DFT results

| Crystal | Symmetry | System | Theory | Mean distance to the closest neighbouring atom [Å] | Film thickness (nucleus to nucleus) [Å] | Minimum distance between any two atoms [Å] |
|---|---|---|---|---|---|---|
| Co3B | Pnma | (001) surface, 6.5 Å film | PBEsol | 1.956 | 5.408 | 1.911 |
| orthorhombic AgLi2Cl3 (010) surface | Immm, No. 71 | slab thickness = 13.1 Å | PBEsol | 2.534 | 10.59 | 2.427 |
| TlBi2 | P6/mmm | (11-20) surface, 8.6 Å film | PBE | 3.296 | 5.752 | 3.212 |
| rhombohedral GeSe (11-20) surface | R3m, No. 160 | slab thickness = 7.8 Å | PBEsol | 2.572 | 5.852 | 2.545 |